Calculated properties

crystal, symmetry, case, theory, result
tetragonal Zn4SrSi3, P4/mmm, "zirconium replacing strontium, 1-in-4 replacement", r²SCAN, density of states within about 0.4 eV of the Fermi level 0.256 states/eV per atom
(11-20)-oriented trigonal Ga2MnMo3C2 surface, P3m1, 4.5 Å thick film, r²SCAN, mean distance to the nearest neighbour 2.158 Å; distance between the film's outermost nuclei 3.347 Å; shortest distance between two atoms 1.933 Å